Computed values

We ran vdW-DF3-opt1 on cubic PtCuAl (110) (F4̄3m, #216) (t_film = 8.2 Å) (remark: doubtful: it includes the strain energy of another functional's geometry) and found that its E_surf is 1.41 J/m^2.